First-principles data

The etch step (*Ge)2SiF2 → the surface without it + SiF2(g) (SiF2 leaving; once the site has reacted with 1 F2; Ge in place of three of the site's Si neighbours) on F-terminated Si(100)-(2×1), one F per dimer atom (surface unit cell of 1.18 nm²) was studied in HSE06-D3(BJ)//r²SCAN+rVV10 with a ωB97M-V cluster correction (remark: r2SCAN+rVV10 missed its lab check on desorption), where its reaction energy (to the separated products) equals 2.84 eV and its desorption energy of the gaseous product equals 0.43 eV.
the reaction Ir(EtCp)(chd)(g) + 69/4 O2(g) → Ir(s) + 13 CO2(g) + 17/2 H2O(g) (chd: 1,3-cyclohexadiene) was studied in CCSD(T) with measured sublimation enthalpies, where its reaction enthalpy at 298 K equals -76.73 eV.